Simulation summary

cubic BaSnO3 (space group #221), relaxed from Pmmm by PBEsol -> formation energy -2.3 eV/atom
YSc3Al2N6 (space group #156), P3m1 site ordering, fraction of unlike pairs = 8% by r2SCAN -> formation energy -1.8 eV/atom
Na2Mn3NbO8 (space group #166) by WC (remark: not the ground state; doubtful: it includes the strain energy of another functional's geometry) -> formation energy -2.0 eV/atom
Li4ZrS3O (space group Cmc21) by PBE -> formation energy -1.6 eV/atom
Ga2Pt (space group #123) by PBEsol -> formation energy -0.3 eV/atom
Mg10AlAs (space group #38) by RPBE (remark: doubtful: it includes the strain energy of another functional's geometry) -> formation energy 0.0 eV/atom
TlGaS2 (space group #156) by MACE-MPA-0+D3(BJ) (machine-learned potential) -> formation energy -0.4 eV/atom
TaCoNiSi2 (space group I-4m2) by PW91 (remark: doubtful: it includes the strain energy of another functional's geometry) -> formation energy -0.4 eV/atom
YAlO3 (space group R-3c) by r2SCAN -> formation energy -3.7 eV/atom; vs experiment: YAlO3 (perovskite, Pnma): formation enthalpy = -1813.4 kJ/mol (298 K)
W2MoReTe8 (space group #6) by r2SCAN (remark: doubtful: it includes the strain energy of another functional's geometry) -> formation energy -0.1 eV/atom
ZrCo6Ge6 (space group #191) by SevenNet-0 (machine-learned potential) -> formation energy -0.4 eV/atom
Ni3As4O14 (space group #2) by PBE+U -> formation energy -1.4 eV/atom